compound & symmetry & functional & remark & E_mix (ref. Mg₅In₂ and Mg₅Al₂, both C2/m) [meV per atom] \\
\hline
Mg10AlIn3 & Cm & DFT-LDA & doubtful: it includes the strain energy of another functional's geometry & 0.607 \\